VCr$_{2}$ (space group Fd$\bar{3}$m, No. 227)
functional: vdW-DF3-opt1
mean density of states in a window of roughly ±0.4 eV centred on E$_{F}$: 1.243 states/eV per atom

ordered CoAlSi$_{0.5}$Ge$_{0.5}$ (space group P4mm, No. 99), (1+1) SL
functional: r2SCAN
remark: doubtful
mean density of states in a window of roughly ±0.4 eV centred on E$_{F}$: 0.352 states/eV per atom
maximum local spin moment: 0.587 Bohr magnetons

HgCu2SbSe2S2 (space group Cm), 2 + 2 superlattice
functional: HSE06
remark: doubtful: the average over energy may be far from the value at the Fermi level itself, and can even change the other way
mean density of states in a window of roughly ±0.4 eV centred on E$_{F}$: 0.214 states/eV per atom

V4InGaC2 (space group P-6m2), 1 + 1 superlattice
functional: BLYP
mean density of states in a window of roughly ±0.4 eV centred on E$_{F}$: 0.647 states/eV per atom

BaPdRuSi$_{2}$ (space group I$\bar{4}$m2, No. 119)
functional: LDA
mean density of states in a window of roughly ±0.4 eV centred on E$_{F}$: 0.373 states/eV per atom

NbVFe (space group Pmmn), 2 + 2 superlattice
functional: LDA
mean density of states in a window of roughly ±0.4 eV centred on E$_{F}$: 0.838 states/eV per atom
Hill shear modulus: 77.03 GPa
Hill-averaged Young's modulus: 208.4 GPa
ν (Hill average): 0.353
speed of sound (longitudinal, polycrystalline): 6.337 km/s
aggregate shear-wave velocity V$_{S}$: 3.023 km/s

Li$_{2}$RuIrNi$_{2}$Ga$_{2}$ (space group P$\bar{4}$m2, No. 115), (2+2) SL
functional: r2SCAN
mean density of states in a window of roughly ±0.4 eV centred on E$_{F}$: 0.530 states/eV per atom

SmMnGa (space group P4/nmm, No. 129)
functional: MVS
mean density of states in a window of roughly ±0.4 eV centred on E$_{F}$: 1.395 states/eV per atom
spin polarisation near the Fermi level: 69.34 %
maximum local spin moment: 5.455 Bohr magnetons

ZrTa$_{2}$MoS$_{8}$ (space group Cm, No. 8)
functional: optPBE-vdW
mean density of states in a window of roughly ±0.4 eV centred on E$_{F}$: 0.525 states/eV per atom

Pt$_{3}$Rh$_{3}$Mg$_{4}$In$_{2}$ (space group Pmma, No. 51), (2+2) SL
functional: HSE06
mean density of states in a window of roughly ±0.4 eV centred on E$_{F}$: 0.196 states/eV per atom

In$_{3}$AsSb$_{2}$ (space group F222, No. 22)
functional: r2SCAN
mean density of states in a window of roughly ±0.4 eV centred on E$_{F}$: 0.392 states/eV per atom

WPt2Co (space group Ama2)
functional: r2SCAN+rVV10
mean density of states in a window of roughly ±0.4 eV centred on E$_{F}$: 0.650 states/eV per atom
spin polarisation near the Fermi level: 5.95 %
maximum local spin moment: 1.647 Bohr magnetons

La$_{2}$AgPb (space group Fm$\bar{3}$m, No. 225)
functional: OFR2
remark: doubtful: the average over energy may be far from the value at the Fermi level itself, and can even change the other way
mean density of states in a window of roughly ±0.4 eV centred on E$_{F}$: 0.881 states/eV per atom

ordered Hf$_{0.25}$Zr$_{0.25}$Ti$_{0.5}$Te$_{2}$ (space group P2/m, No. 10), (1+1) SL
functional: HSE06+D3(BJ)
mean density of states in a window of roughly ±0.4 eV centred on E$_{F}$: 0.249 states/eV per atom

ordered ZrSSe$_{0.75}$Te$_{0.25}$ (space group P3m1, No. 156)
functional: OFR2
mean density of states in a window of roughly ±0.4 eV centred on E$_{F}$: 0.230 states/eV per atom

PdAu$_{2}$Se (space group Cmcm, No. 63)
functional: HSE06
mean density of states in a window of roughly ±0.4 eV centred on E$_{F}$: 0.247 states/eV per atom

ZrNbMo$_{2}$Ge$_{2}$ (space group Pmn2$_{1}$, No. 31)
functional: TASK
mean density of states in a window of roughly ±0.4 eV centred on E$_{F}$: 0.548 states/eV per atom

VCoSiGe (space group Pmm2), 1 + 1 superlattice
functional: HISS
mean density of states in a window of roughly ±0.4 eV centred on E$_{F}$: 0.294 states/eV per atom

Y$_{2}$AuPb (space group P2$_{1}$/m, No. 11)
functional: PBEsol
mean density of states in a window of roughly ±0.4 eV centred on E$_{F}$: 0.803 states/eV per atom

ordered Hf$_{0.5}$Ti$_{0.5}$W$_{2}$N (space group P4mm, No. 99), (1+1) SL
functional: HSE06
mean density of states in a window of roughly ±0.4 eV centred on E$_{F}$: 0.450 states/eV per atom

Co$_{2}$PtNi$_{3}$ (space group P3m1, No. 156)
functional: r2SCAN
mean density of states in a window of roughly ±0.4 eV centred on E$_{F}$: 1.065 states/eV per atom
spin polarisation near the Fermi level: -73.70 %
maximum local spin moment: 2.083 Bohr magnetons

Zr3AlC (space group Pm-3m)
functional: TPSS
remark: doubtful: the average over energy may be far from the value at the Fermi level itself, and can even change the other way
mean density of states in a window of roughly ±0.4 eV centred on E$_{F}$: 0.509 states/eV per atom

C15 TaV$_{2}$
functional: LDA
mean density of states in a window of roughly ±0.4 eV centred on E$_{F}$: 1.214 states/eV per atom

Hf$_{2}$Sn (space group I4/mmm, No. 139)
functional: HSEsol
mean density of states in a window of roughly ±0.4 eV centred on E$_{F}$: 0.393 states/eV per atom

TaSeS (space group R-3m), 4 + 4 superlattice
functional: MS-B86bl
mean density of states in a window of roughly ±0.4 eV centred on E$_{F}$: 0.473 states/eV per atom

MnCu$_{4}$ZnAl$_{2}$ (space group P4/mmm, No. 123)
functional: LDA
mean density of states in a window of roughly ±0.4 eV centred on E$_{F}$: 0.394 states/eV per atom
spin polarisation near the Fermi level: -16.41 %
maximum local spin moment: 2.844 Bohr magnetons

SnSb (space group Pmma, No. 51), (1+1) SL
functional: rSCAN
mean density of states in a window of roughly ±0.4 eV centred on E$_{F}$: 0.444 states/eV per atom

TaPd$_{5}$ (space group C2/m, No. 12)
functional: HISS
mean density of states in a window of roughly ±0.4 eV centred on E$_{F}$: 0.340 states/eV per atom

Ir$_{2}$Pb$_{3}$ (space group P$\bar{3}$m1, No. 164)
functional: optB88-vdW
mean density of states in a window of roughly ±0.4 eV centred on E$_{F}$: 0.558 states/eV per atom

CoSiGe (space group P4/mbm, No. 127), (1+1) SL
functional: mBEEF
mean density of states in a window of roughly ±0.4 eV centred on E$_{F}$: 0.369 states/eV per atom

ZrNbAl (space group P4/nmm, No. 129)
functional: PBEsol
mean density of states in a window of roughly ±0.4 eV centred on E$_{F}$: 0.856 states/eV per atom

CaNiSnGe$_{2}$ (space group I4mm, No. 107)
functional: TM
mean density of states in a window of roughly ±0.4 eV centred on E$_{F}$: 0.353 states/eV per atom